Relaxed structures from a DFT study of the aqueous cleavage of the Si-Si bond of Si(NH2)3-SiH3 (a cluster model of silicon-rich nitride) by HF2⁻; 3 further explicit waters

They can include metastable forms and fragments. Learned potentials proposed many of the starting structures.

The reactants' complex (2 F, 16 H, 3 N, 3 O and 2 Si atoms, charge -1, singlet), relaxed in B3LYP-D4 in a continuum of water:
26
pbc="F F F"
N 2.654 0.037 0.885
Si 1.369 0.241 -0.202
N 0.7 -1.298 -0.569
N -0.057 1.094 0.565
Si 2.044 1.595 -1.998
F -2.282 1.028 -0.863
F -1.029 -0.063 2.743
O -0.174 -2.424 1.988
O -1.913 -1.179 -2.136
O -3.336 0.079 1.413
H 3.379 0.74 1.005
H 2.587 -0.584 1.689
H -0.178 -1.327 -1.105
H 1.351 -1.982 -0.957
H -0.38 0.632 1.471
H 0.165 2.069 0.798
H 2.656 2.869 -1.534
H 0.866 1.918 -2.847
H 3.039 0.863 -2.825
H -0.92 1.117 -0.06
H 0.151 -2.155 1.1
H -0.527 -1.57 2.353
H -2.102 -0.321 -1.655
H -2.541 -1.817 -1.766
H -3.011 0.434 0.55
H -2.514 0.003 1.958

The products' complex (2 F, 16 H, 3 N, 3 O and 2 Si atoms, charge -1, singlet), relaxed in B3LYP-D4 in a continuum of water:
26
pbc="F F F"
N 1.267 -0.011 0.401
Si 0.091 -1.239 0.821
N -0.681 -2.29 -0.305
N -1.354 0.082 0.562
Si 0.33 -0.842 -3.34
F -1.074 2.425 2.01
F 1.339 -2.393 1.124
O -0.404 -1.262 2.439
O 1.403 1.786 2.62
O -0.448 3.5 -0.256
H 0.985 0.721 -0.248
H 2.183 -0.359 0.121
H -1.488 -2.044 -0.869
H 1.492 1.11 1.902
H -2.263 -0.323 0.802
H -1.428 0.404 -0.407
H 1.57 -1.295 -2.67
H 0.683 -0.247 -4.656
H -0.577 -1.992 -3.568
H -0.234 -3.143 -0.625
H 0.29 2.965 -0.581
H 0.129 -1.858 2.983
H -0.352 0.188 -2.521
H -1.243 0.935 1.154
H 0.469 2.092 2.481
H -0.686 3.091 0.627

An intermediate (2 F, 16 H, 3 N, 3 O and 2 Si atoms, charge -1, singlet), relaxed in B3LYP-D4 in a continuum of water:
26
pbc="F F F"
N -1.967 -0.638 1.364
Si -0.578 0.411 1.178
N -0.342 1.346 -0.28
N 0.352 -1.119 0.199
Si 1.112 0.483 2.82
F -0.589 -0.853 -2.413
F -1.377 1.728 1.986
O 2.435 1.391 -0.935
O 1.875 -0.438 -3.012
O -3.01 -0.842 -1.352
H -2.667 -0.338 2.04
H 1.91 -0.051 -3.898
H 1.501 1.494 -0.619
H -0.816 2.247 -0.309
H 1.349 -0.926 0.068
H 0.292 -2.017 0.686
H 1.792 1.812 2.846
H 2.191 -0.538 2.666
H 0.539 0.283 4.184
H -0.469 0.859 -1.17
H -2.132 -0.853 -1.815
H 2.336 0.769 -1.69
H 0.9 -0.598 -2.83
H -0.042 -1.236 -0.756
H -2.76 -0.733 -0.404
H -1.832 -1.644 1.445

An intermediate (2 F, 16 H, 3 N, 3 O and 2 Si atoms, charge -1, singlet), relaxed in B3LYP-D4 in a continuum of water:
26
pbc="F F F"
N -0.803 -2.308 -1.053
Si -0.238 -0.906 -0.239
N 0.067 0.031 -1.939
N -0.604 -1.813 1.559
Si 2.044 -0.748 0.372
F -0.779 0.899 2.563
F 0.801 2.571 -1.236
O -1.315 0.282 0.208
O 0.975 2.601 1.423
O -1.806 2.709 -1.08
H -0.994 -3.188 -0.582
H -0.718 -2.43 -2.058
H 0.749 -0.422 -2.555
H 0.407 1.003 -1.736
H 0.019 -2.586 1.814
H -0.534 -1.083 2.284
H 2.826 0.231 -0.43
H 2.244 -0.424 1.811
H 2.68 -2.083 0.156
H -0.798 0.129 -2.482
H 0.88 2.538 0.438
H -1.203 0.571 1.177
H 0.326 1.967 1.815
H -1.562 -2.178 1.605
H -0.823 2.803 -1.201
H -1.843 1.836 -0.634

An intermediate (2 F, 16 H, 3 N, 3 O and 2 Si atoms, charge -1, singlet), relaxed in B3LYP-D4 in a continuum of water:
26
pbc="F F F"
N 1.121 0.791 -0.868
Si 0.461 -0.064 0.513
N -1.145 0.262 1.059
N 0.999 1.661 1.626
Si 1.96 -1.314 1.848
F -0.588 -3.563 0.577
F -2.94 1.035 -2.429
O -0.009 -1.485 -0.437
O -1.668 -1.122 -2.528
O -0.914 2.579 -1.882
H 1.377 0.211 -1.666
H 1.837 1.502 -0.731
H -1.885 -0.417 0.908
H -0.238 1.952 -1.529
H 2 1.871 1.581
H 0.509 2.493 1.281
H 3.02 -0.468 2.476
H 2.673 -2.37 1.073
H 1.278 -2.013 2.978
H -1.403 0.959 1.75
H -0.34 -2.648 0.137
H -0.637 -1.327 -1.196
H -2.216 -0.263 -2.489
H -2.313 -1.842 -2.583
H 0.764 1.577 2.62
H -1.703 2.004 -2.087

An intermediate (2 F, 16 H, 3 N, 3 O and 2 Si atoms, charge -1, singlet), relaxed in B3LYP-D4 in a continuum of water:
26
pbc="F F F"
N -0.327 0.961 1.599
Si -0.476 1.116 -0.217
N -1.554 -0.565 -0.215
N 1.156 -0.047 -0.375
Si 0.857 3.115 -0.52
F 0.293 -2.664 0.102
F -0.582 0.954 -1.962
O -1.978 2.02 -0.133
O 0.667 -4.502 -1.663
O 0.044 -1.623 2.564
H 0.512 1.417 1.964
H -1.108 1.42 2.073
H -1.001 -1.438 -0.145
H -2.202 -0.561 0.576
H 1.581 0.056 -1.299
H 0.968 -1.059 -0.232
H 2.322 2.945 -0.832
H 0.37 3.994 -1.638
H 0.869 4.037 0.668
H -2.122 -0.628 -1.063
H 0.543 -3.794 -0.966
H -2.327 2.222 -1.011
H 1.581 -4.801 -1.554
H 1.87 0.218 0.309
H -0.118 -0.68 2.254
H 0.162 -2.112 1.716

An intermediate (2 F, 16 H, 3 N, 3 O and 2 Si atoms, charge -1, singlet), relaxed in B3LYP-D4 in a continuum of water:
26
pbc="F F F"
N -1.257 0.052 0.337
Si -0.741 0.265 -1.523
N 0.154 -1.181 -1.49
N -0.367 0.465 -3.441
Si 0.531 -2.649 1.979
F -0.879 2.73 0.961
F -2.34 0.213 -1.931
O -0.178 1.797 -1.302
O 2.318 0.231 1.189
O 1.112 2.368 2.52
H -1.33 0.98 0.796
H -2.16 -0.421 0.438
H 0.39 -1.663 -0.621
H 1.884 0.965 1.683
H -0.663 -0.343 -3.999
H -0.853 1.281 -3.826
H -0.701 -2.85 2.86
H 1.557 -3.182 2.976
H 0.38 -3.936 1.168
H 0.687 -1.538 -2.278
H 0.763 2.097 3.382
H -0.395 2.236 -0.424
H 1.733 -0.55 1.343
H 0.63 0.607 -3.63
H -0.577 -0.505 0.889
H 0.303 2.531 1.945

An intermediate (2 F, 16 H, 3 N, 3 O and 2 Si atoms, charge -1, singlet), relaxed in B3LYP-D4 in a continuum of water:
26
pbc="F F F"
N -1.268 0.004 0.284
Si -0.692 0.235 -1.555
N 0.277 -1.162 -1.48
N -0.255 0.448 -3.458
Si 0.536 -2.619 2.016
F -1.002 2.688 0.93
F -2.268 0.091 -2.027
O -0.22 1.796 -1.323
O 2.253 0.312 1.27
O 0.939 2.408 2.568
H -1.381 0.928 0.743
H -2.161 -0.493 0.352
H 0.509 -1.626 -0.6
H 1.787 1.033 1.754
H -0.494 -0.373 -4.023
H -0.763 1.24 -3.862
H 0.983 -2.835 3.459
H 1.163 -3.887 1.439
H -0.88 -3.174 2.172
H 0.86 -1.49 -2.245
H 0.567 2.107 3.41
H -0.473 2.222 -0.449
H 1.686 -0.486 1.412
H 0.741 0.635 -3.611
H -0.595 -0.538 0.862
H 0.149 2.537 1.96

An intermediate (2 F, 16 H, 3 N, 3 O and 2 Si atoms, charge -1, singlet), relaxed in B3LYP-D4 in a continuum of water:
26
pbc="F F F"
N 1.056 0.144 1.667
Si 0.583 -0.833 0.181
N -1.315 -0.804 0.867
N 0.344 0.72 -0.801
Si 2.814 -1.249 -0.665
F 0.615 -2.346 1.067
F -0.15 -1.719 -1.183
O -0.752 2.188 2.104
O -2.057 1.774 -0.621
O -2.43 -0.578 -2.301
H 1.222 -0.445 2.485
H 1.923 0.667 1.526
H -1.827 -1.627 0.545
H -1.329 -0.826 1.889
H 0.506 0.561 -1.797
H 1.008 1.445 -0.523
H 2.925 -1.528 -2.141
H 3.594 -2.381 -0.051
H 3.743 -0.075 -0.486
H -1.623 -1.023 -1.967
H -1.276 2.194 1.282
H -0.094 1.431 1.97
H -2.093 2.613 -1.103
H -1.078 1.42 -0.729
H -1.856 0.016 0.582
H -2.451 0.262 -1.797

An intermediate (2 F, 16 H, 3 N, 3 O and 2 Si atoms, charge -1, singlet), relaxed in B3LYP-D4 in a continuum of water:
26
pbc="F F F"
N 0.008 0.981 -1.341
Si -1.672 0.878 -1.034
N -2.526 -0.563 -0.542
N -1.311 1.274 0.876
Si 3.121 1.007 0.823
F -2.54 2.288 -1.043
F -2.034 0.612 -2.676
O 0.449 -0.853 1.965
O 2.144 -1.855 -0.956
O -0.498 -2.447 -0.147
H 0.717 0.914 -0.613
H 0.375 0.686 -2.241
H -3.168 -0.96 -1.227
H -2.954 -0.604 0.381
H -0.74 0.543 1.34
H -2.171 1.379 1.422
H 4.155 1.073 1.943
H 4.066 1.352 -0.326
H 2.547 2.41 1.012
H -0.881 -3.326 -0.011
H 1.258 -0.439 1.571
H 0.158 -1.507 1.291
H 1.218 -2.086 -0.729
H -0.799 2.156 0.98
H -1.265 -1.833 -0.339
H 2.342 -1.079 -0.38
